First-principles data

With B2GP-PLYP-D3(BJ)//ωB97X-D3(BJ), we obtain for the gas-phase dissociation TaEtCl4 → TaEtCl3 + Cl (remark: not checked against measurements) a bond dissociation energy D_0 of 3.96 eV.
With RPBE on r²SCAN geometries, we obtain for Co_W in WC (space group No. 187) a Co magnetic moment of 0.0 μB.
Calculations on an N atom (in C12H33N4Ti; bonded to 2 C and Ti; N-C 1.45 to 1.46 Å, N-Ti 1.98 Å) of reacted Ti(NEtMe)4 (turned into C12H33N4Ti (with H from the slab, on O)) on SiO2(101) (α-cristobalite, single SiOH: 4.9 nm⁻²) (adsorption density 0.61 nm⁻²) with HSE06 ΔSCF on r²SCAN+rVV10 geometries (remark: not checked against measurements; other products may be lower) yield a core-level N 1s binding-energy shift (relative to N bonded to 2 C and Ti in gaseous Ti(NEtMe)4) of -0.07 eV.
With scalar-relativistic Hartree-Fock, we obtain for a free pair of neutral germanium and iodine atoms (lowest electronic state found, head-on collision, vs. center-of-mass energy) (remark: not checked against measurements) a distance of closest approach r0 at E = 1000 eV of 0.662 Å and a distance of closest approach r0 at E = 3000 eV of 0.4682 Å.
With a mean-field microkinetic model on r²SCAN+rVV10//rev-vdW-DF2 (worse than guessing on published processes), we obtain for thermal ALD of RuSi on Ru/Si-terminated CsCl-type RuSi(110) from Ru(acac)3, then Si3H8 (doses: 10 Pa for 2 s then 100 Pa for 10 s, with 5 s purges, acac: acetylacetonate) (remark: this model missed its lab check; the model has no sink for the precursor's carbon, so any that stays limits growth; saturation is unsure, as dense layers rebuild the surface; no growth of RuSi, with solid SiO2 favoured; that may be false, as this functional puts deposition too far uphill) a net GPC (Ru, 400 °C) of 0.00 atoms/nm² and a net GPC (Si, 400 °C) of 0.00 atoms/nm².
With PW6B95-D3(BJ)//ωB97X-D3(BJ), we obtain for the gas-phase oxidative addition of NH3 to Ru(CO)4 to form RuH(NH2)(CO)4 (remark: the same calculation in ωB97M-V missed its lab check on transition metals' reaction enthalpies) a ΔHr(T = 298 K) of 3.1 kJ/mol.
With HSE06 on r²SCAN geometries, we obtain for a Ga atom (neighbours O at 1.88, 1.88 and 1.88 Å; H at 1.67 Å; nearest metal In at 3.07 Å; 1.67 Å from the defect) at an O vacancy holding one H (charge +1; as H on metal; the missing O was bonded to 1 In, 2 Ga and 1 Zn; nearest metals Ga at 2.0 Å, Ga at 2.0 Å, Zn at 2.1 Å, In at 2.4 Å and Zn at 3.7 Å) in low-density a-InGaZnO4 model with ρ = 5.24 g·cm⁻³ (remark: such values missed their lab check; a learned potential made the glass; the structure isn't a minimum in HSE06) a NQCC C_Q for Ga-71 of -11.6 MHz and a quadrupolar asymmetry of 0.74.
Calculations on fluorine interstitial defect in amorphous In-Ga-Zn oxide of metal composition In:Ga:Zn = 2:2:1 (site of a threefold-coordinated fluoride anion at charge -1, F bound to Zn at 2.09 Å and In at 2.27 and 2.32 Å, EF at the bottom of the conduction band, with respect to ½F2) with HISS (remark: a learned potential made the glass; not checked against measurements; one site in one model) yield a formation energy in charge state -1 of -3.99 eV.
Calculations on Si cluster model SiH(SiH3)2-H undergoing Si-H oxidation by H2O2 in water (reactants plus 3 explicit H2O, etchant conc. 1 M, multistep oxidative route) with PBE0-D3(BJ)/SMD//B3LYP-D4 (remark: this method missed its lab check; the change with temperature is unreliable) yield a lg(k/s⁻¹) per bond from Eyring theory at 80 °C and c(etchant) = 1 mol/L of -8.0.
Calculations on vacancy-mediated Sn diffusion on the Mg sublattice in rock-salt MgO (path: the lowest for long-range travel, charge 0) with r²SCAN (remark: not checked against measurements) yield a diffusion energy barrier of 3.07 eV, a migration volume ΔVm = ∂Em/∂P of 2.0 Å³, a dE_m/dε for in-plane biaxial strain, (001) plane (ε > 0 in tension, min. over orientations) of -151 meV/%, a strain derivative of the migration barrier for biaxial strain in the (001) plane (tensile positive), maximum over orientations of 33 meV/%, a minimum strain derivative of the migration barrier over orientations, uniaxial stress along [110] (tensile strain positive) of -194 meV/% and a maximum strain derivative of the migration barrier over orientations, uniaxial stress along [110] (tensile strain positive) of 50 meV/%.
Calculations on MoO2Br2 adsorbed on a full inhibitor layer of acetic acid (bound by AcOH → C2H3O2* + ½ H2; 5.6 per nm²) on bare TiN(100) (1.78 nm² cell, gas at 10 Pa) with transition-state theory on optB88-vdW//r²SCAN+rVV10 (remark: not checked against measurements; the adsorbed precursor is ionized, so this holds only at about one per cell; with estimated vibrations) yield a log10 of the equilibrium fractional coverage by the intact molecule at 400 °C, ignoring reactions of -7.7.
Calculations on the Co(CH2CHCH2)* + O* → Co(CH2CHCH)* + OH* step on the (0001) surface of Co with rev-vdW-DF2 yield a C-H bond length in the transition state (breaking bond) of 1.51 Å, a dTS(H-O), forming bond of 1.25 Å, a TS imaginary mode frequency with a frozen slab (absolute value) of 1501 cm^-1, a net QTAIM charge on the adsorbate in the transition state of -1.03 e and a zero-point energy contribution to the forward activation barrier of -0.13 eV.
Calculations on gaseous GeHF3 (name: trifluorogermane) with ωB97X-D3(BJ) yield an internuclear separation R(Ge–H) of 1.513 Å, a centre-to-ligand Ge–F distance of 1.711 Å, a bond angle ∠(F–Ge–F) of 106 degrees and a F–Ge–H interatomic angle of 112 degrees.
Calculations on Hf single atom on pristine 1H-phase MoS2 monolayer, free-standing (TS for passing through the sheet) with r²SCAN+rVV10 yield a sheet distortion energy (E_dist) of 9.29 eV.
Calculations on interstitial C in 3C-SiC (space group F-43m) (3C polytype, charge 0, spin 1, about D2d symmetry, nucleus: Si with 4 C at 1.85 to 1.89 Å, 4.37 Å from the atom with the most spin, mean of 8 alike) with HSE06 yield a spin density integrated over the atom's Voronoi cell of 0.010 electrons, an atomic s spin population ρs (PAW sphere) of 0.002 electrons, an atomic p spin population ρp (PAW sphere) of 0.004 electrons and a d-orbital spin population in the atom's PAW sphere of 0.001 electrons.
With rev-vdW-DF2, we obtain for (CH3)2NNH2* dissociation to CH3N(CH2)NH2* + H* on CH2CHCHCH2/Mo(110) with 1.8 CH2CHCHCH2 species/nm² (cell cross-section 1.12 nm^2) (remark: this method missed its lab check on clean surfaces' barriers) a forward activation barrier from the adsorbed reactant of 0.35 eV and a ΔETS relative to the clean surface (gas-phase reference for both) of 0.26 eV.
With DD-RSH-CAM, we obtain for Mn_Zn in wurtzite ZnO (remark: this method missed its lab check on levels) an emission linewidth at 300 K for electron capture by the +1 charge state of 0.80 eV.
Calculations on a free-standing (100) film of 6 cation layers cut from rock salt (Fm-3m) AlN (bare) with one-shot HSE06 on r²SCAN+rVV10 orbitals and geometries (remark: not checked against measurements; the k-mesh can miss a band edge) yield an E_vac − E_CBM(bulk) averaged over both faces of -0.59 eV.
Calculations on the O-site Cl dopant in amorphous InGaZnO (In/Ga/Zn = 2/1/1) (charge +1, as a chloride ion, with Cl bonded to Zn at 2.36 Å, In at 2.52 Å) with r²SCAN (remark: a learned potential made the glass) yield a highest harmonic frequency from a partial Hessian of the defect atoms only of 257 cm^-1 and a Bader charge of that Cl of -0.66 e.
With transition-state theory on r²SCAN+rVV10, we obtain for MoO2Cl2 adsorbed on a full inhibitor layer of aniline (bound by aniline + OH* → C6H6N* + H2O; 2.7 per nm²), less one molecule per cell, on amorphous MoO3 with 4.1 OH per nm² (a model of molybdenum's native oxide) (1.46 nm² cell, gas at 10 Pa) (remark: not checked against measurements; a structure isn't fully relaxed; one patch of a glass that a learned potential made; with estimated vibrations) a log10 of the equilibrium fractional coverage by the intact molecule at 400 °C, ignoring reactions of -5.0.
Calculations on a free-standing (001) film of 6 cation layers cut from polar orthorhombic (Pca21) HfO2 (polar axis c, 1×2 cell, with 2 × (OH⁻ added on the positive face and H⁺ added on the negative face), doped with 1 Ta for Hf and 1 N for O per 52 Å² cell, dopants in the outermost cation layer at the polarization's negative face) with r²SCAN+rVV10 (remark: this method missed its lab check; includes a lasting rearrangement of the host) yield a segregation energy from the film's middle (negative if favorable) of -1.125 eV per Ta.
With B2GP-PLYP-D3(BJ)//ωB97X-D3(BJ), we obtain for gaseous IrH3 (name: iridium trihydride) (remark: not checked against measurements; includes a large, rough spin-orbit shift) an ionization energy without geometry relaxation of 9.00 eV.
Calculations on the etch step (*Ge)GeF3 + HF(g) + H2O(g) → *GeH + GeF4(g) + H2O(g) (HF breaking the last Ge-Ge back bond, with H2O as the proton's relay; once the site has reacted with 2 HF) on Ge(100)(2×1) with two H atoms per dimer (one on each Ge) (supercell cross-section 1.28 nm²) with r²SCAN+rVV10 (remark: may include the relief of strain in an etched pit) yield a Δμ per cell along the outward normal (final minus initial surface, any gaseous product removed) of 0.38 e Å.
Calculations on Sc-substituted wurtzite GaN (8.33% cation-site substitution) ((0001) film, in-plane biaxial strain +3%, a single quasi-random Ga44Sc4N48 configuration) with r²SCAN (remark: not checked against measurements) yield a thickness coupling coefficient kt² of 6.3 %.
Calculations on the N_As–v_As pair in zinc-blende GaAs (net charge -1 e) with r²SCAN (remark: such values missed their lab check, which had only other elements; one k-point can split like atoms by about 0.3 eV) yield an initial-state Ga 2p BE shift vs. pristine bulk (one atom, 0.9 Å from defect center) of 0.29 eV, an initial-state Ga 2p BE shift vs. pristine bulk (one atom, 2.5 Å from defect center) of 0.21 eV, an initial-state Ga 2p BE shift vs. pristine bulk (one atom, 2.8 Å from defect center) of 0.17 eV, an initial-state Ga 2p BE shift vs. pristine bulk (one atom, 3.0 Å from defect center) of 0.04 eV, an initial-state Ga 2p BE shift vs. pristine bulk (one atom, 3.1 Å from defect center) of 0.12 eV and an initial-state Ga 2p BE shift vs. pristine bulk (one atom, 3.8 Å from defect center) of 0.20 eV.
With r²SCAN+rVV10//rev-vdW-DF2, we obtain for the reaction 3 MoBr4(g) + SiCl4(g) + 8 H2(g) → Mo3Si(s) + 12 HBr(g) + 4 HCl(g) (remark: this method missed its lab check, putting depositions too far uphill) a ΔE_elec of reaction of 5.45 eV, a reaction free energy at 200 °C with each gas at 1 bar of 2.73 eV, a reaction free energy at 300 °C with each gas at 1 bar of 2.18 eV and a reaction free energy at 400 °C with each gas at 1 bar of 1.66 eV.
With r²SCAN, we obtain for antipolar orthorhombic (Pbca) ZrO2 with Y on 6.25% of the cation sites, Si on 3.12% of the cation sites and compensating vacancies on 1.56% of the O sites (stress-free, one quasi-random Zr29Y2SiO63 cell) (remark: not checked against measurements) a ΔE relative to the polar Pca2_1 phase of 1.8 meV per formula unit.
Calculations on wurtzite AlN with 16.7% Zn and 16.7% Hf on the cation sublattice (stress-free, single Al32Zn8Hf8N48 special quasirandom structure, collective polarization reversal through the hexagonal-BN-like intermediate) with HSE06 on r²SCAN+rVV10 geometries yield a calculated band gap (at the transition state) of 1.96 eV.
With LAK on r²SCAN geometries, we obtain for Sb-doped SnO2 (P42/mnm, 2.08% of Sn sites substituted, 5.7×10²⁰ cm⁻³) (neutral dopants in a periodic supercell, undoped r2SCAN lattice parameters, without SOC) (remark: not checked against measurements) a calculated undoped host band gap of 2.185 eV.
Calculations on freestanding monolayer h-BN with Cu substituted at the N site with rev-vdW-DF2 (remark: the conduction band edge is a weakly bound state; such values missed their lab check) yield a trap depth Ec − Et (+/2+) of 5.71 eV, a trap depth Ec − Et (0/+) of 3.60 eV and a trap depth Ec − Et (−/0) of 0.19 eV.
Calculations on a free pair of neutral aluminum and tin atoms (different orbitals for different spins, lowest state found) with scalar-relativistic MP2 (remark: unlike r2SCAN's) yield a number of unpaired electrons (nα − nβ) at r = 0.3 Å of 1.
Calculations on an O atom (bonded to 1 In and 3 Zn; 3.95 Å from the defect) at an O vacancy (charge 0; the missing O was bonded to 2 In and 2 Zn; nearest metals In at 2.0 Å, Zn at 2.0 Å, Zn at 2.1 Å, In at 2.4 Å and Zn at 3.4 Å) in amorphous In-Zn oxide (In:Zn = 1:2) with LAK on r²SCAN geometries (remark: such values missed their lab check; a learned potential made the glass; it may ionize in a larger cell) yield a ¹⁷O quadrupole coupling constant (C_Q) of 1.26 MHz.